Calculations on Mo substituting for Si at the (211) twin boundary in C11b WSi2 (one solute atom per 0.85 nm²) with r2SCAN (remark: not checked against measurements) yield an E_seg,min (from a substitutional site in bulk WSi2, negative if bound) of -3.26 eV.